cadmium diarsenide (I4$_{1}$22), substitutional Bi on the Cd site, 1 out of 8 by HSE06 (remark: doubtful) => total magnetic moment per cell 0.250 μB, highest spin moment of any atom 0.070 μB
hexagonal lithium peroxide (P6$_{3}$/mmc), substitutional As on the O site, 25% As doping by LDA (remark: doubtful: the moment doesn't fit the electron count, so bands are partly filled on this k-mesh) => total magnetic moment per cell 0.704 μB, highest spin moment of any atom 0.325 μB
ScBi2InO6 (R3), Pb substituting for Bi (site 2 of 2), 1 in 8 by r²SCAN+rVV10 => total magnetic moment per cell 1 μB, highest spin moment of any atom 0.175 μB
alpha-copper(II) orthovanadate, substitutional Si on the vanadium site, 1 out of 4 by optPBE-vdW (remark: doubtful: the moment doesn't fit the electron count, so bands are partly filled on this k-mesh) => total magnetic moment per cell 4.006 μB, highest spin moment of any atom 0.563 μB
tetragonal silicon disulfide (I$\bar{4}$2d), substitutional Fe on the Si site, 1 out of 8 by PBEsol => total magnetic moment per cell 4 μB, highest spin moment of any atom 2.751 μB
cadmium telluride, substitutional W on the Cd site, 1 out of 16 by TASK (remark: doubtful) => total magnetic moment per cell 4 μB, highest spin moment of any atom 2.528 μB
ZnTe (R-3m), neutral Zn vacancy, 28-atom cell by LDA (remark: doubtful: the moment doesn't fit the electron count, so bands are partly filled on this k-mesh) => total magnetic moment per cell 0.575 μB, highest spin moment of any atom 0.083 μB
H$_{3}$Li$_{2}$N$_{2}$Na (Pm), substitutional C on the N site (4-fold site), 1 out of 8 by LDA => total magnetic moment per cell 1 μB, highest spin moment of any atom 0.218 μB
AgGeP$_{3}$Si (Cm), substitutional Fe on the Ge site, 25% Fe doping by PBEsol (remark: doubtful) => total magnetic moment per cell 0.534 μB, highest spin moment of any atom 0.389 μB
Hf4Cr3C2N5 (R3m), Zr substituting for Hf (site 3 of 4), 8.33% Zr by HSE06 => total magnetic moment per cell 21.94 μB, highest spin moment of any atom 2.552 μB
rhombohedral double perovskite Ba$_{2}$BiO$_{6}$Ta, substitutional Gd on the Ba site, 1 out of 8 by PBEsol => total magnetic moment per cell 6 μB, highest spin moment of any atom 6.802 μB
InNiO$_{3}$ (R3c), substitutional Sn on the Ni site, 1 out of 8 by vdW-DF2 (remark: doubtful) => total magnetic moment per cell 8 μB